[HSE06+D3(BJ)] NbMo3S4Se4 in No. 187, point defect Sb_Mo (next to 3 S and 3 Se), 16.7% Sb substitution: near-Fermi-level density of states (DOS, window half-width ≈ 0.4 eV) = 0.209 states/eV per atom
[DFT-HSE06] MgYCu intermetallic in No. 12, point defect Cd_Mg, 1-in-12 replacement: near-Fermi-level density of states (DOS, window half-width ≈ 0.4 eV) = 0.560 states/eV per atom
[r2SCAN+SOC] Y5HfP6 in C2/m: near-Fermi-level density of states (DOS, window half-width ≈ 0.4 eV) = 0.160 states/eV per atom
[DFT-HSE06] MgTi2O4 (magnesium titanium oxide) in No. 141: near-Fermi-level density of states (DOS, window half-width ≈ 0.4 eV) = 0.039 states/eV per atom, spin polarisation near the Fermi level = 99.87 %, maximum local spin moment = 0.793 μB
[DFT-HSE06] Ta2NbMoCo12 in C2: near-Fermi-level density of states (DOS, window half-width ≈ 0.4 eV) = 0.508 states/eV per atom
[HSE12s] YHfGe (yttrium hafnium germanide) in No. 129, point defect V_Y (q = 0), periodic cell with 24 atoms: near-Fermi-level density of states (DOS, window half-width ≈ 0.4 eV) = 0.635 states/eV per atom
[LAK] Mn2CoGa intermetallic in No. 216, point defect Ti_Co, 25% Ti substitution (remark: doubtful): near-Fermi-level density of states (DOS, window half-width ≈ 0.4 eV) = 0.636 states/eV per atom, spin polarisation near the Fermi level = -42.32 %, M_tot per cell = 29.36 μB, maximum local spin moment = 3.607 μB
[DFT-PBEsol] LaNi2Ga intermetallic in No. 166: near-Fermi-level density of states (DOS, window half-width ≈ 0.4 eV) = 0.709 states/eV per atom
[DFT-r2SCAN] Cr2AlB2 MAB phase: near-Fermi-level density of states (DOS, window half-width ≈ 0.4 eV) = 0.576 states/eV per atom
[r2SCAN+D3(BJ)-ATM] Ti2SiN in No. 194, point defect V_Ti (q = 0), periodic cell with 32 atoms: near-Fermi-level density of states (DOS, window half-width ≈ 0.4 eV) = 0.401 states/eV per atom
[DFT-PBEsol] Y4Mg6SiGe3 in No. 1: near-Fermi-level density of states (DOS, window half-width ≈ 0.4 eV) = 0.496 states/eV per atom, enthalpy of mixing ΔH_mix from the C2/m end members Y2Mg3Si2 and Y2Mg3Ge2 = 1.193 meV/atom
[WC] YCoRuGe2 in I-4m2, As substituting for Ge, 25% As: near-Fermi-level density of states (DOS, window half-width ≈ 0.4 eV) = 0.490 states/eV per atom